* GaAs (space group F-43m) doped with 8.1×10²⁰ cm⁻³ Be occupying 3.7% of the Ga sublattice, periodically repeated neutral dopants, lattice constants fixed at the undoped r2SCAN values: r²SCAN average linear lattice strain if the cell were allowed to relax -0.347 %, linear lattice strain per unit dopant concentration -4.26 Å^3
* selenium-doped P6₃mc ZnO with 1.39% substitution on the oxygen sublattice (5.9×10²⁰ dopant atoms/cm³), periodically repeated neutral dopants, lattice constants fixed at the undoped r2SCAN values: r²SCAN (remark: not checked against measurements) average linear lattice strain if the cell were allowed to relax 0.296 %, lattice strain parallel to c on releasing the cell constraint 0.338 %, lattice strain ε_⊥c for an unconstrained cell 0.275 %, linear lattice strain per unit dopant concentration 5.03 Å^3, theoretical strain-only band gap change ΔE_g on doping -0.014 eV
* SiGe (space group F-43m) doped with 8.7×10²⁰ cm⁻³ N occupying 3.7% of the Si sublattice, atomically ordered alloy, neutral dopants on a regular lattice, r2SCAN cell of the dopant-free crystal: r²SCAN (remark: not checked against measurements) average linear lattice strain if the cell were allowed to relax -0.524 %, linear lattice strain per unit dopant concentration -6.04 Å^3, theoretical strain-only band gap change ΔE_g on doping -0.024 eV
* 4H-SiC (P63mc) with B on 2.78% of the C sites (1.3×10²¹ cm⁻³), periodic array of neutral dopants, site beside 4 Si (quasi-cubic), at the undoped r2SCAN lattice, site symmetry 3m: r²SCAN (remark: not checked against measurements; another form is close in energy, and other methods may prefer it) average linear lattice strain if the cell were allowed to relax 0.215 %, lattice strain parallel to c on releasing the cell constraint 0.344 %, lattice strain ε_⊥c for an unconstrained cell 0.150 %, linear lattice strain per unit dopant concentration 1.60 Å^3, theoretical strain-only band gap change ΔE_g on doping -0.009 eV
* SiGe (space group F-43m) doped with 8.7×10²⁰ cm⁻³ P occupying 3.7% of the Ge sublattice, atomically ordered alloy, neutral dopants on a regular lattice, r2SCAN cell of the dopant-free crystal: r²SCAN (remark: not checked against measurements) average linear lattice strain if the cell were allowed to relax -0.195 %, linear lattice strain per unit dopant concentration -2.25 Å^3, theoretical strain-only band gap change ΔE_g on doping -0.009 eV
* P-4m2 phase of Si3Ge in which antimony substitutes for 12.5% of the germanium atoms (1.5×10²¹ dopants per cm³), atomically ordered alloy, neutral dopants on a regular lattice, r2SCAN cell of the dopant-free crystal: r²SCAN (remark: not checked against measurements; rough, as the carriers share unlike valleys) average linear lattice strain if the cell were allowed to relax 0.394 %, lattice strain parallel to c on releasing the cell constraint 0.515 %, lattice strain ε_⊥c for an unconstrained cell 0.333 %, linear lattice strain per unit dopant concentration 2.61 Å^3, theoretical strain-only band gap change ΔE_g on doping 0.017 eV
* 2H-WS2 (P63/mmc) with a substitutional Nb_W density of 7.7×10²⁰ cm⁻³ (4.17% of the W sublattice), layered bulk crystal, periodically repeated neutral dopants, lattice parameters fixed at the undoped r2SCAN+rVV10 values: r²SCAN+rVV10 (remark: not checked against measurements) average linear lattice strain if the cell were allowed to relax -0.063 %, lattice strain parallel to c on releasing the cell constraint -0.831 %, lattice strain ε_⊥c for an unconstrained cell 0.321 %, linear lattice strain per unit dopant concentration -0.82 Å^3, theoretical strain-only band gap change ΔE_g on doping -0.047 eV
* W-substituted In2O3 (Ia-3, 3.12% of In atoms replaced, dopant density 9.5×10²⁰ cm⁻³), periodic array of neutral dopants, site beside 6 O, at the undoped r2SCAN lattice, site symmetry 2: r²SCAN (remark: not checked against measurements; another form is close in energy, and other methods may prefer it) average linear lattice strain if the cell were allowed to relax 0.074 %, linear lattice strain per unit dopant concentration 0.78 Å^3, theoretical strain-only band gap change ΔE_g on doping -0.013 eV
* InP (F-43m) with Mg on 1.56% of the In sites (3.1×10²⁰ cm⁻³), periodic array of neutral dopants, at the undoped r2SCAN+rVV10 lattice: r²SCAN (remark: not checked against measurements) average linear lattice strain if the cell were allowed to relax -0.038 %, linear lattice strain per unit dopant concentration -1.23 Å^3, theoretical strain-only band gap change ΔE_g on doping 0.007 eV
* GaAs (F-43m) with N on 6.25% of the As sites (1.4×10²¹ cm⁻³), periodic array of neutral dopants, at the undoped r2SCAN lattice: r²SCAN average linear lattice strain if the cell were allowed to relax -1.284 %, linear lattice strain per unit dopant concentration -9.35 Å^3
* 3C-SiC (F-43m) with N on 3.12% of the Si sites (1.5×10²¹ cm⁻³), periodic array of neutral dopants, at the undoped r2SCAN lattice, site symmetry 3m: r²SCAN (remark: not checked against measurements) average linear lattice strain if the cell were allowed to relax -0.267 %, linear lattice strain per unit dopant concentration -1.77 Å^3, theoretical strain-only band gap change ΔE_g on doping -0.005 eV
* 3C-SiC (F-43m) at a substitutional Sb doping level of 4.5×10²⁰/cm³ (0.926% of C sites), periodically repeated neutral dopants, lattice constants fixed at the undoped r2SCAN values: r²SCAN (remark: not checked against measurements) average linear lattice strain if the cell were allowed to relax 0.327 %, linear lattice strain per unit dopant concentration 7.31 Å^3, theoretical strain-only band gap change ΔE_g on doping 0.006 eV
* 2H-WSe2 (P63/mmc) with a substitutional As_Se density of 5.0×10²⁰ cm⁻³ (1.56% of the Se sublattice), layered bulk crystal, periodically repeated neutral dopants, lattice parameters fixed at the undoped r2SCAN+rVV10 values: r²SCAN+rVV10 (remark: not checked against measurements; rough, as the carriers share unlike valleys) average linear lattice strain if the cell were allowed to relax -0.106 %, lattice strain parallel to c on releasing the cell constraint -0.556 %, lattice strain ε_⊥c for an unconstrained cell 0.119 %, linear lattice strain per unit dopant concentration -2.11 Å^3, theoretical strain-only band gap change ΔE_g on doping -0.028 eV
* GaAs:B (F-43m, [B] = 1.4×10²¹ cm⁻³, 6.25% of the Ga sublattice), periodically repeated neutral dopants, lattice constants fixed at the undoped r2SCAN values: r²SCAN average linear lattice strain if the cell were allowed to relax -0.962 %, linear lattice strain per unit dopant concentration -7.01 Å^3
* β-Ga2O3 (C2/m) with Nb on 8.33% of the Ga sites (3.2×10²¹ cm⁻³), periodic array of neutral dopants, site beside 6 O, at the undoped r2SCAN lattice, site symmetry m: r²SCAN (remark: not checked against measurements) average linear lattice strain if the cell were allowed to relax 0.976 %, lattice strain along a if the cell were freed 0.800 %, lattice strain along b if the cell were freed 1.395 %, lattice strain normal to a and b if the cell were freed 0.732 %, linear lattice strain per unit dopant concentration 3.08 Å^3, theoretical strain-only band gap change ΔE_g on doping -0.230 eV
* 3C-SiC (F-43m) with In on 1.56% of the Si sites (7.6×10²⁰ cm⁻³), periodic array of neutral dopants, at the undoped r2SCAN lattice: r²SCAN (remark: not checked against measurements) average linear lattice strain if the cell were allowed to relax 0.264 %, linear lattice strain per unit dopant concentration 3.49 Å^3, theoretical strain-only band gap change ΔE_g on doping 0.005 eV